a-InGaZnO (In:Ga:Zn = 10:1:1), In atom (neighbours O at 2.12, 2.14, 2.16, 2.18 and 2.63 Å; H at 1.92 Å; nearest metal Ga at 3.11 Å; 1.92 Å from the defect) at interstitial H (charge -1; as H on metal; nearest metals In at 1.9 Å, In at 2.0 Å, Ga at 2.8 Å, Ga at 3.0 Å and In at 3.1 Å) by r2SCAN meta-GGA (remark: such values missed their lab check, which had only other elements; a learned potential made the glass; usually not the lowest form at this charge) -> quadrupole coupling C_Q of ¹¹⁵In -179 MHz, field-gradient asymmetry η 0.49
cobalt disilicide [Fm-3m, #225], Sn diffusion by exchange with a vacancy, on the Si sublattice, in a pair with one Si vacancy by PBEsol on r²SCAN geometries (remark: not checked against measurements; a structure wasn't relaxed in its final electronic state; activation energies built on it missed their lab check) -> migration barrier (in all three dimensions) 1.41 eV, top of the highest hop in which the guest moves (above the lowest guest-vacancy pair) 1.41 eV